1. interstitial H in amorphous SnO2, 156-atom sample no. 2: DD-PBE0 + transition-state theory with r2SCAN prefactors (remark: a learned potential made the glass; the activation energy is too high, to judge by measurements on In-Ga-Zn oxides) log10 D (cm²/s) at 100 °C, q = +1 -22.5, log10 D (cm²/s) at 200 °C, q = +1 -17.9, log10 D (cm²/s) at 300 °C, q = +1 -14.9, log10 D (cm²/s) at 400 °C, q = +1 -12.8
2. interstitial H in amorphous Sn-Zn oxide (Sn:Zn = 1:2), 154-atom sample no. 2: r2SCAN + transition-state theory (remark: a learned potential made the glass; the activation energy is too high, to judge by measurements on In-Ga-Zn oxides) log10 D (cm²/s) at 100 °C, q = +1 -14.4, log10 D (cm²/s) at 200 °C, q = +1 -11.4, log10 D (cm²/s) at 300 °C, q = +1 -9.5, log10 D (cm²/s) at 400 °C, q = +1 -8.3